Compound & Space group & System & Method & Remark & Result \\
\hline
fluorinated hexagonal wurtzite (P6_3mc) ZnO(10-10) with 11.9 F/nm² & - & reaction Zn(CH3COO)2* → Zn vacancy + Zn(CH3COO)2(g) at a top Zn atom (originally bonded to 4 F and 1 O), surface unit cell of 1.34 nm² & r2SCAN+rVV10 & not checked against measurements; the surface is metastable, as it has a lower form & E_des of the etch product 3.58 eV \\
gas-phase dissociation ZnCl2(thf) → ZnCl(thf) + Cl & - & thf: tetrahydrofuran & r2SCAN-D4//ωB97X-D3(BJ) & not checked against measurements & BDE at 0 K 4.60 eV \\
the gas-phase ion-pair formation e⁻ + EtPO3H2 → CH3CH2PO2OH⁺ (rearranged) + H⁻ + e⁻ & - & parent molecule: ethylphosphonic acid & ωB97M-V//ωB97X-D3(BJ) & not checked against measurements & thermodynamic threshold energy at 0 K 11.43 eV \\
amorphous ternary oxide containing gallium and zinc in a mole ratio of 2 to 1 & - & 96 O atoms, melt-quench model no. 2, without defects & r2SCAN & such values missed their lab check; a learned potential made the glass & mean absolute ¹⁷O quadrupolar coupling constant C_Q over all sites 4.76 MHz; magnitude of the ¹⁷O quadrupole coupling constant C_Q averaged over the 76 atoms with 3 metal nearest neighbors 5.09 MHz; magnitude of the ¹⁷O quadrupole coupling constant C_Q averaged over the 18 atoms with 4 metal nearest neighbors 3.34 MHz \\
reaction Rh(C2H4)2(acac)(g) + 1/2 CH3CH2OH(g) → Rh(s) + 3/2 CH2CO(g) + 2 C2H4(g) + C2H2(g) + CO(g) + 5/2 H2(g) & - & acac: acetylacetonate & ωB97M(2) with measured sublimation enthalpies & the same calculation in ωB97M-V missed its lab check & reaction enthalpy ΔH at T = 298 K 5.70 eV \\
anatase polymorph of TiO2 with 1 O-site vacancy and substitution of 2 Ti by Dy per 16 formula units & - & lowest-energy configuration found, zero stress, space group P1, axes of the ideal anatase cell with a ≤ b & r2SCAN+rVV10 & not checked against measurements; the anatase cell is probably only metastable & lattice parameter along the a axis 3.805 angstrom; cell length b 3.807 angstrom; lattice parameter c 9.918 angstrom; V per formula unit 35.92 Å3; maximum deviation from 90° of the angles between lattice vectors 0.2 ° \\
CH3-functionalized a-SiO2 with 4.1 Si-CH3 sites per nm² & - & C atom (in a molecule with no bond to the surface; bonded to 3 H and C; one of 3 alike) of intact adsorbed dicobalt hexacarbonyl tert-butylacetylene, coverage 0.69 × 10¹⁴ cm⁻² & r2SCAN ΔSCF on r2SCAN+rVV10 geometries & its lab check passed, but had no case like this; one small patch, and a learned potential made the glass & C 1s BE (vs. E_vac of the adsorbate-free surface, one-point calibration to experiment) 289.41 eV \\
SiMe2(NMe2)2 adsorbed on bare Ir(111) & - & coverage 0.98 per nm², intact & r2SCAN+rVV10 & this method missed its lab check & adsorption energy, defined as E(adsorbate/surface) − E(surface) − E(free adsorbate) -2.06 eV \\
initially clean asymmetric-dimer Si(100)-p(2×2) with Cl added to a coverage of 3.4 × 10¹⁴ atoms/cm² & - & recoil ejection of SiCl from the surface, center-of-mass impulse on SiCl along the outward normal, with its Si atom 1.94 Å below the highest atom and 3 Si-Si bonds to the substrate, cell area 1.18 nm², T = 0 K & r2SCAN & this method missed its lab check on differences between elements' cohesive energies & rigid separation energy of neutral SiCl from the surface (no atoms relaxed) 6.05 eV \\
isolated system of one neutral aluminum atom and one neutral bromine atom & - & in the lowest electronic state located & scalar-relativistic r2SCAN & - & energy separation of the two lowest-lying electronic configurations found at an internuclear distance of 0.25 Å 0.13 eV; energy separation of the two lowest-lying electronic configurations found at an internuclear distance of 0.3 Å 0.32 eV; energy separation of the two lowest-lying electronic configurations found at an internuclear distance of 0.35 Å 0.09 eV; energy separation of the two lowest-lying electronic configurations found at an internuclear distance of 0.4 Å 0.06 eV; energy separation of the two lowest-lying electronic configurations found at an internuclear distance of 0.45 Å 0.16 eV; energy separation of the two lowest-lying electronic configurations found at an internuclear distance of 0.5 Å 0.37 eV \\
Si2H6/AlN(0001) with NH2 and NH3 on the top-layer Al atoms in a 3:1 ratio & - & molecular adsorption, coverage 1.00 nm⁻² & r2SCAN+rVV10 & the slab has an unscreened polarization field & E_def(surface) 0.01 eV; distortion energy of the adsorbate, E_dist,ads 0.05 eV; adsorbate-surface interaction energy E_int at the adsorbed geometry -0.39 eV; non-local van der Waals contribution to the adsorption energy -0.22 eV \\
3-atom Ru cluster on Ru(0001), with a quarter layer of O in hcp hollows (2×2) & - & putative ground state, reactive adsorption included & r2SCAN+rVV10 & this method missed its lab check; it reacts with the surface, and a lower structure may well be missing; the slab's magnetism may be an artefact & −E_form per atom of the adsorbed cluster, relative to isolated adatoms (positive = stable) 1.23 eV; formation energy per atom with respect to bulk metal 1.18 eV; per-atom atomisation energy of the adsorbed cluster into gas-phase atoms, leaving the clean slab 5.49 eV \\
CoSi2 & Fm-3m & free-standing 0.75 nm thick (110) film, 4 atomic layers, with 5 H atoms/nm² adsorbed in an ordered layer on the top face, 300 K, current along [1-10] & RPBE on rescaled r2SCAN geometries & not checked against measurements & width-normalized ballistic conductance 6.44 G₀/nm; Sharvin conductance per unit area 0.656 ×10¹⁵ S/m²; conductance per unit cross section relative to bulk in the ballistic limit 0.837; conductivity normalised by its bulk value at the same constant τ 0.463; ballistic conductance ratio G/G_clean (same crystallographic direction) 0.899 \\
amorphous MoO3 with 4.1 × 10¹⁴ OH/cm² (model of Mo native oxide) & - & reaction MoCl5 → MoCl4* + Cl* at a full inhibitor layer of 3-hexyne (bound by hexyne + H* → C6H11*; 2.7 per nm²), 1.46 nm² surface unit cell & rev-vdW-DF2//r2SCAN+rVV10 & not checked against measurements; an unconfirmed saddle; may be too low, as electrons probably enter the slab's coarsely sampled conduction band; one patch of a glass that a learned potential made & ΔETS (vs. separated reactants) -0.77 eV; ΔETS, inhibited minus uninhibited surface, each at its best site -0.02 eV \\
reaction of HF with GeCl3–OGeH3 (model compound for GeO2) that cleaves the Ge–O linkage in aqueous solution & - & 3 extra explicit H2O, [etchant] = 1 M, associative pathway & LC-ωPBE-D3(BJ)/SMD//B3LYP-D4 & this method missed its lab check & free energy of the product complex with respect to the isolated reactants at 25 °C 21.0 kJ/mol \\
TiAl3 (titanium trialuminide) & I4/mmm & B hopping between interstitial positions, highest saddle point for diffusion in the (001) plane, B coordinated by 4 Al and 2 Ti & r2SCAN & - & energy ħω of the lower of the two B modes transverse to the diffusion path (frozen lattice) 60 meV; higher B vibrational frequency ħω normal to the jump path in a rigid host lattice 103 meV \\
gas-phase dissociative ionization e⁻ + CuCp(NCMe) → Cu(NCMe)⁺ + Cp + 2 e⁻ & - & NCMe: acetonitrile & r2SCAN-D4//ωB97X-D3(BJ) & not checked against measurements & thermodynamic threshold energy at 0 K 9.31 eV \\
ZrO2 in non-crystalline form & - & one N2 molecule, saddle point at a single cell's diffusion bottleneck, whose center is 1.51 Å from the closest atom of the guest-free glass, closest contact d(N–O) = 2.03 Å & r2SCAN+rVV10 & a learned potential made the glass; for the intact gas, which may also react with the glass; one of the path's saddles is unconfirmed, so the barrier may be too low; a lower path may be missing & q_Bader(molecule) -0.28 e; internuclear distance of the molecule's bond 1.132 angstrom; displacement of the most displaced atom of the amorphous host 0.84 angstrom; strain energy of the glass network 1.85 eV \\
isolated system of one neutral arsenic atom and one neutral rhodium atom & - & zero of energy at infinitely separated atoms, lowest electronic state obtained & scalar-relativistic Hartree-Fock & not checked against measurements & V(r = 0.3 Å) 9249.8 eV; V(r = 0.35 Å) 6168.5 eV; V(r = 0.4 Å) 4310.7 eV; V(r = 0.45 Å) 3124.0 eV; V(r = 0.5 Å) 2226.1 eV; V(r = 0.6 Å) 1184.7 eV \\
ion-pair production in the gas phase (e + ZnHBr → ZnBr⁺ + H⁻ + e) & - & - & r2SCAN-D4//ωB97X-D3(BJ) & not checked against measurements & thermodynamic threshold energy at 0 K 11.48 eV \\
gaseous Zr(OMe)2 & - & name: dimethoxozirconium & ωB97X-D3(BJ) & a ground state's spin is unsure & E_ZPE 2.261 eV \\
otherwise bare amorphous HfO2 slab carrying 5.0 adsorbed HF per nm² & - & removal of one surface atom as H2O(g), surface unit cell of 1.20 nm² & r2SCAN+rVV10 & not checked against measurements; a rebuilt layer, which a real surface needn't reach; an upper bound; one patch of a glass that a learned potential made & energy cost of removal at the easiest site found, with any ligands abstracted from the surface 1.67 eV \\
1T-hafnium disulfide & P-3m1 & C dopant on a S site & r2SCAN+rVV10 with HSE06 band edges & a further charge may be stable & highest stable defect charge state 2 e; lowest thermodynamically stable charge state -2 e \\
BF3 on TiN(111) with θ(O) = 1 ML in the next N lattice positions and θ(H) = 1/3 ML on top of the O & - & molecular adsorption, coverage 1.08 nm⁻² & r2SCAN+rVV10 & not checked against measurements; an idealized termination & adsorption energy, defined as E(adsorbate/surface) − E(surface) − E(free adsorbate) -1.49 eV \\